Computed values

compound & symmetry & system & method & remark & result \\
\hline
Si–C bond-breaking reaction of SiF$_{3}$-C(SiH$_{3}$)$_{3}$ (a cluster modeling SiC or SiCO) with HF$_{2}$⁻ in water & - & 1 M etchant, 3 more waters treated explicitly, associative channel & ωB97M-V/C-PCM//B3LYP-D4 & this method missed its lab check; rough, as its top isn't a saddle & ΔG‡ at 25 °C (maximum rise in G from the reactants or any prior minimum) 96.0 kJ mol⁻¹; base-10 logarithm of the per-bond Eyring rate in s⁻¹ at 25 °C and an etchant concentration of 1 mol L⁻¹ -4.0 \\
an O vacancy near the interface of HfO2/SiO2 on Si(001) & - & 4.6 Å into the amorphous HfO2 from interface 3, the second interface of SiO2 with HfO2, at a site bonded to 3 Hf, Fermi level at the VBM of Si, against O2 molecules & hybrid DFT (HSE06) & one site in one model; not checked against measurements & ΔE$_{f}$, charge state +1 6.10 eV; ΔE$_{f}$, charge state 0 6.41 eV \\
Nb2N & P-31m & Ir migration by the interstitial mechanism & DFT (r2SCAN) & - & iridium Bader net charge in the minimum-energy state -1.44 e; m_Ir, lowest-energy state 0 Bohr magnetons; defect relaxation volume in the ground state 19.4 Å³; shortest Ir–Nb interatomic distance in the most stable configuration 2.30 Å; shortest Ir–N interatomic distance in the most stable configuration 2.38 Å \\
Si0.5Ge0.5(100), with OH on each dimer's Si and H on its Ge, on alternate sides of the row & - & band of the Si-O stretch of O bonded to Mo and Si (mixed with the Mo-O stretch of O bonded to Mo and Si; bend of GeH bonded to three Si; one mode per cell) at the reacting site after the step O-H* + MoO2Cl2 → O-MoO2Cl* + HCl, 1.2 nm² cell & r2SCAN+rVV10 & one random arrangement of the alloy; the product may have lower forms & average length of the stretching bonds 1.692 Å; Cartesian harmonic force constant k coupling the two atoms along their bond 15.2 eV/Å²; contribution of the assigned motion to the band 32 % \\